r2SCAN on HSE06 geometries predicts that an Ag interstitial defect (Ag_i) in m-hafnium(IV) oxide (charge +2, spin 1/2, about Ci symmetry, nucleus: O with 3 Hf at 2.03 to 2.14 Å, 4.74 Å from the atom with the most spin, mean of 2 alike) has a quadrupolar coupling constant χ of oxygen-17 of 0.56 MHz and an atomic spin population (Voronoi partitioning) of 0.010 electrons.
r2SCAN on HSE06 geometries predicts that a substitutional Zn impurity at the Ti site (Zn_Ti) in anatase titanium(IV) oxide in I41/amd, tetragonal (charge -1, spin 1/2, about C2v symmetry, nucleus: O with 2 Ti at 2.07 Å and 1 Zn at 2.21 Å, with the most spin) (remark: this charge is never the stable one) has a quadrupolar coupling constant χ of oxygen-17 of -13.5 MHz and an atomic spin population (Voronoi partitioning) of 0.846 electrons.
r2SCAN on HSE06 geometries gives the F–vacancy complex (F_O–V_Mg) in magnesium monoxide (charge +1, spin 1, about Cs symmetry, nucleus: O with 6 Mg at 2.05 to 2.14 Å, 5.91 Å from the atom with the most spin) (remark: HSE06, which gave the structure, may spread the hole too far) a quadrupolar coupling constant χ of oxygen-17 of -0.66 MHz and an atomic spin population (Voronoi partitioning) of 0.035 electrons.
HSE predicts that the Ca–Cu complex (Ca_Al–Cu_i) in alpha-aluminum(III) oxide in R-3c, rhombohedral (charge -1, spin 1/2, about C3 symmetry, nucleus: O with 3 Al at 1.79 to 1.88 Å and 1 Cu at 2.10 Å, 2.46 Å from the atom with the most spin, mean of 3 alike) (remark: this charge is never the stable one; the sign means little, as η is near 1) has a quadrupolar coupling constant χ of oxygen-17 of 2.18 MHz and an EFG asymmetry (Vxx − Vyy)/Vzz of 0.99.
PBEsol on HSE06 geometries gives the Nb–Sr complex (Nb_Zr–Sr_Zr) in m-zirconium(IV) oxide (charge -2, spin 1/2, about C1 symmetry, nucleus: O with 3 Zr at 2.07 to 2.34 Å and 1 Nb at 2.29 Å, 2.29 Å from the atom with the most spin) (remark: the sign means little, as η is near 1) a quadrupolar coupling constant χ of oxygen-17 of -1.22 MHz.
r2SCAN on HSE06 geometries predicts that La on Hf's site next to W on Hf's site in HfZrO4 in Pc (polar orthorhombic phase, Hf and Zr in alternate (001) planes, charge -2, spin 3/2, about C1 symmetry, nucleus: O with 1 W at 2.08 Å, 2 Zr at 2.10 to 2.14 Å and 1 La at 2.29 Å, 2.08 Å from the atom with the most spin) has a quadrupolar coupling constant χ of oxygen-17 of 2.38 MHz and an atomic spin population (Voronoi partitioning) of 0.088 electrons.
r2SCAN on HSE06 geometries predicts that vanadium (V, which isn't a vacancy) on Hf's site in HfSiO4 in I41/amd (charge 0, spin 1/2, about D2d symmetry, nucleus: O with 1 Si at 1.62 Å and 2 Hf at 2.12 to 2.26 Å, 4.04 Å from the atom with the most spin, mean of 8 alike) (remark: the sign means little, as η is near 1) has a quadrupolar coupling constant χ of oxygen-17 of -2.65 MHz.